Simulation summary

HISS run on vacant O site with 2 of the surrounding O atoms replaced by 2 N near the SiO2/InGaZnO4 interface (both amorphous, model 2), d_int = 2.3 Å (in a-InGaZnO4, from interface #1) (remark: one site in one model; the glass itself may hold the carrier; involves a charge at which two N have bonded as N2 or its anion; the defect moves or rebonds away from this site; an unsure charge correction; its depth differs with its charge; the same calculation in HSE06 missed its lab check) finished: thermodynamic transition level ε(+6/+5) relative to the valence band maximum of amorphous InGaZnO4 = 2.92 eV